Simulation summary

With DFT (LDA), we obtain for C22H12Se2 (space group P1, no. 1) (remark: doubtful) a CBM effective mass of 2.14 m_e.